| Formula | System | Theory | Result |
|---|---|---|---|
| uncharged aqueous species [Ge(C9H6NO)(OH)3] | trigonal bipyramidal, singlet, ligand bound by 1 phenolic O and 1 ring N; ligand, in any protonation state: 8-hydroxyquinolinate | B3LYP-D4/C-PCM with no outer waters | bond length r(O-H) at the H bearing the most positive charge 0.971 Å; vibrational ZPE 452.4 kJ/mol; Ge coordination number 5 |
| uncharged aqueous species [Ge(C6H4NO2)(OH)3(H2O)] | distorted octahedral, singlet, ligand bound by 1 carboxyl O and 1 ring N; ligand, in any protonation state: picolinate | B3LYP-D4/C-PCM with no outer waters | bond length r(O-H) at the H bearing the most positive charge 0.972 Å; vibrational ZPE 417.6 kJ/mol; Ge coordination number 6 |
| [Rh(C2H3N3)(OH)(H2O)4]²⁺(aq) | octahedral, singlet, ligand bound by 1 ring N, protonated at ring N; ligand, in any protonation state: 1,2,4-triazole | B3LYP-D4/C-PCM with no outer waters | bond length r(O-H) at the H bearing the most positive charge 0.975 Å; vibrational ZPE 469.5 kJ/mol; Rh coordination number 6 |
| [Sn(H3SiO4)(OH)4(H2O)]⁻(aq) | octahedral, singlet, ligand bound by 1 O, protonated at O ×3; ligand, in any protonation state: silicate | B3LYP-D4/C-PCM with no outer waters | bond length r(O-H) at the H bearing the most positive charge 0.972 Å; vibrational ZPE 326.8 kJ/mol; Sn coordination number 6 |
| aqueous [Y(C2H6O7P2)(H2O)7]⁺ | capped square antiprismatic, singlet, ligand bound by 2 phosphoryl O, protonated at alcohol O and phosphoryl O ×2; ligand, in any protonation state: 1-hydroxyethane-1,1-diphosphonate | B3LYP-D4/C-PCM with no outer waters | bond length r(O-H) at the H bearing the most positive charge 0.973 Å; vibrational ZPE 733.6 kJ/mol; Y coordination number 9 |